Within r2SCAN meta-GGA, SmAg2Si2 [I4/mmm] is found to have a states at the Fermi level per eV per atom of its element (Sm 5d) of 0.39, a states at the Fermi level per eV per atom of its element (Ag 4d) of 0.045 and a states at the Fermi level per eV per atom of its element (Si 3p) of 0.20.

Within r2SCAN meta-GGA, Zn6La2Si3 [P-62m] is found to have an interband ε2 (0.5 eV) of 20, an interband ε2 (0.75 eV) of 28, an interband ε2 (1 eV) of 26, an interband ε2 (1.25 eV) of 25, an interband ε2 (1.5 eV) of 30 and an interband ε2 (2 eV) of 34.

Ag2PtPd [P6_3/mmc] was studied in r2SCAN meta-GGA, where its interband ε2 (3 eV) equals 10 and its interband ε2 (5 eV) equals 4.9.

Within r2SCAN meta-GGA, CoZn3 [I4/mmm] is found to have a volume of 12.7 Å³ per atom.

Pd3B [Imm2] was studied in r2SCAN meta-GGA, where its elastic constant (C11) equals 311 GPa, its elastic constant (C12) equals 144 GPa, its elastic constant (C13) equals 99.2 GPa, its elastic constant (C22) equals 253 GPa, its elastic constant (C23) equals 127 GPa and its elastic constant (C33) equals 251 GPa.

Pb2BO3F [P6_3/m] was studied in r2SCAN meta-GGA, where its calculated band gap equals 3.78 eV.

Within r2SCAN meta-GGA, ZrRhZn [Cmcm] is found to have a permittivity at 633 nm (ε1) of -0.34 and a permittivity at 633 nm (ε2) of 15.

Rb2ZnF5 [P4/mmm] was studied in r2SCAN meta-GGA, where its magnetic moment equals 0.00 μB per atom.

TlAsTe2 [R3m] was studied in r2SCAN+rVV10, where its electrons per atom (filled shells, As 4p) equals 2.9, its band centre from the valence band top (filled shells, As 4p) equals -4.08 eV, its electrons per atom (filled shells, Te 5s) equals 1.8, its band centre from the valence band top (filled shells, Te 5s) equals -10.96 eV, its electrons per atom (filled shells, Te 5p) equals 4.2 and its band centre from the valence band top (filled shells, Te 5p) equals -2.47 eV.

CoV5O12 [P1] was studied in r2SCAN+U, where its gap slope with pressure equals -24.0 meV/GPa, its calculated gap slope with log volume equals 1.64 eV, its calculated least direct gap slope with log volume equals 1.21 eV, its log moment slope with log volume equals -0.07 and its hydrostatic bulk modulus equals 68.2 GPa.

Ga5PtRh4 [P4/mmm] was studied in r2SCAN meta-GGA, where its formation energy equals -0.67 eV per atom.

Within r2SCAN+rVV10, C14H6Cl2F4N6 [P2_1/c] is found to have an electron effective mass of 16.00 electron masses.

Within r2SCAN meta-GGA, AlIrFeZr [F-43m] is found to have a nearest neighbours (Fe–Al) of 2.68 Å, a nearest neighbours (Ir–Al) of 2.68 Å and a nearest neighbours (Zr–Fe) of 2.68 Å.

Within r2SCAN meta-GGA, CrMo6W2 [P-3m1] is found to have a resistivity times mean free path along worst axis of 13.5 ×10⁻¹⁶ Ω m².

Within r2SCAN+rVV10, ZnYFrSe3 [Cmcm] is found to have a quadrupole coupling size (Zn) of 11.3 MHz and a highest NQR line (Zn) of 3.38 MHz.

Within r2SCAN shifted to the HSE06 gap, W4Sr7O19 [C2/m] is found to have a refractive index at 589 nm (at 6° from a) of 2.10, a refractive index at 589 nm (along b) of 2.16 and a refractive index at 589 nm (nearly perpendicular to the ab plane) of 2.17.